Computed values

MoP [P-6m2, No. 187], vacancy-assisted Sc migration, substitutional on the Mo site, paired with V_Mo / RPBE on r²SCAN geometries (remark: not checked against measurements; a structure wasn't relaxed in its final electronic state) / Eb(solute–vacancy), with Eb > 0 for attraction 0.11 eV
Ru₂Al₃ [I4/mmm, No. 139], vacancy-assisted vanadium migration, substitutional on the Ru site, paired with V_Ru / PBEsol on r²SCAN geometries (remark: not checked against measurements) / Eb(solute–vacancy), with Eb > 0 for attraction 0.17 eV